Calculated properties

DFT-PBE predicts that the HO-Si-Si(O)-Cl dimer structure (ε = +0.5%) has a strain plus steric repulsion energy of 0.95 eV per dimer and an electron removal energy of 5.07 eV.

DFT-PBE predicts that the H₃CO–Si(O)(O)–Si(O)–CH₃ dimer (ε = +0.5%) has a strain plus steric repulsion energy of 1.77 eV per dimer.

DFT-PBE gives Cl–Si(O)–CH2–Si–OH dimers at +1.2% strain a strain plus steric repulsion energy of 0.91 eV per dimer and an electron removal energy of 5.26 eV.

DFT-PBE predicts that the CH₂-bridged dimer H-Si(O)(O)-CH₂-Si-H strained by +0.5% has a strain plus steric repulsion energy of 0.65 eV per dimer and an electron removal energy of 4.05 eV.

DFT-PBE predicts that the H₂N–Si–Si(O)–Cl surface dimer has a strain plus steric repulsion energy of 0.94 eV per dimer.

DFT-PBE gives the H–Si–CH₂–Si–SH surface dimer under +1% strain a strain plus steric repulsion energy of 0.29 eV per dimer and an electron removal energy of 4.46 eV.

DFT-PBE gives the +0.5% strained, functionalized Si surface made up of Br-Si-Si-OH dimers a strain plus steric repulsion energy of 0.01 eV per dimer and an electron removal energy of 4.95 eV.

DFT-PBE gives the F–Si(O)–S–Si–OH dimer under +1.5% strain a strain plus steric repulsion energy of 0.65 eV per dimer and an electron removal energy of 5.61 eV.